Calculated properties

Within LDA, ordered Ta0.25Nb0.75Co (#107) is found to have a density of states within about 0.4 eV of the Fermi level of 1.165 states/eV per atom. Within HISS, a sheet of GeP (two layers, parallel, P over P) is found to have an ionization energy of 6.20 eV. ordered RhSn0.5Si0.5S (#2) (4/4 SL) was studied in r²SCAN, where its density equals 6.705 g/cm³, its mean distance to the nearest neighbour equals 2.355 Å, its lattice constant a equals 6.023 Å, its lattice constant b equals 6.049 Å, its lattice constant c equals 11.45 Å and its mean distance from Sn to its 4 nearest neighbours equals 2.590 Å. Within SevenNet-l3i5 (machine-learned potential), Ni3C (nickel carbide) (#182) is found to have a formation energy of 0.02 eV per atom. As measured, Ni3C (R-3c) has a formation enthalpy of 9.2 kcal/mol (298 K). In2Ga2PN2Sb (C2) (1 + 1 superlattice) was studied in PBEsol, where its calculated band gap equals 0.00 eV. Within r²SCAN, hcp tin (remark: doubtful: the k-mesh, or the interpolation on it, may be too coarse) is found to have a mean distance to the nearest neighbour of 3.333 Å, a lattice constant a of 3.404 Å and a lattice constant c of 5.384 Å. Within MACE-MPA-0 (machine-learned potential), ordered Zr0.5Ti0.5PtNiCd (#115) (1/1 SL) is found to have a formation energy of -0.47 eV per atom. An isolated sheet of Mn1 Se1 Te1 (bilayer, parallel stacking, Se over Se) was studied in mTASK, where its density of states within about 0.2 eV of the Fermi level equals 0.387 states/eV per atom, its spin polarisation near the Fermi level equals 75.35 % and its largest spin moment on one atom equals 3.999 μB.